## alpha-NdB3O6
DFT-r2SCAN results
stiffness coefficient c46: 55.6 GPa

## MnLa2O2Se2 [P-4m2, No. 115]
DFT-r2SCAN results
average electron effective mass: 0.97 m0

## Al6Ag6Mg [P6/mmm, No. 191]
DFT-r2SCAN results
free-carrier plasma frequency: 4.84 eV
rms Fermi velocity ⟨v_F²⟩^(1/2): 8.76 ×10⁵ m/s
product of resistivity and mean free path: 19.5 ×10⁻¹⁶ Ω m²
ωp,min: 4.79 eV
maximum plasma frequency: 4.93 eV
ρ × λ (best axis): 19.2 ×10⁻¹⁶ Ω m²

## GaVNbC [P63mc, No. 186]
DFT-r2SCAN results
zz component of the C electric-field-gradient tensor in its principal axis system: 0.16 ×10²¹ V/m²
electric field gradient asymmetry η at the carbon nucleus: 0.00

## C12H7Cl3 [Cc, No. 9]
r2SCAN+rVV10 shifted to the HSE06 gap results
absorption threshold for vertical transitions at α = 1 μm⁻¹: 4.36 eV
theoretical absorption onset relative to the band gap: 0.33 eV
absorption threshold for vertical transitions at α = 10 μm⁻¹: 4.39 eV
direct contribution to the absorption coefficient at 589 nm: 0.00 per μm
ideal PCE at 0.5 μm absorber thickness (direct transitions only): 0.0 %

## NpSc3Cs4Se8 [R-3m, No. 166]
r2SCAN+rVV10 results
absolute local spin moment on Np including SOC: 3.52 μ_B
net μ_spin (SOC): 3.87 μB per formula unit

## LiSr3BiO6 [C2/c]
DFT-r2SCAN results
average Li Bader charge: 0.91 e
average Sr Bader charge: 1.60 e
average Bi Bader charge: 2.51 e
average O Bader charge: -1.37 e

## PtFeP [P4/nmm, No. 129]
DFT-r2SCAN results
Fermi-level density of states: 0.41 per eV per atom

## PaI4 [C2/c, No. 15]
r2SCAN+rVV10 results
average Pa Bader charge: 2.08 e
average I Bader charge: -0.52 e

## AuCu [Pmma, No. 51]
DFT-r2SCAN results
Fermi-level density of states: 0.30 per eV per atom

## PtCa2O4 [Pbam, No. 55]
r2SCAN shifted to the HSE06 gap results
refractive index along the a axis at 589 nm: 2.15
index of refraction for b-polarized light (589 nm): 2.15
index of refraction along c at a wavelength of 589 nm: 2.34

## NpPdCl6 [C2/m, No. 12]
r2SCAN+rVV10 results
electron DOS effective mass: 9.0 m0
electron effective density of states (Nc) at room temperature: 6.7e+20 per cm³
energy of the next same-spin conduction band above the lowest conduction band: 0.08 eV
hole mass: 9.3 m0
effective hole mass for density of states calculations: 11 m0
Nv at room temperature: 9.1e+20 per cm³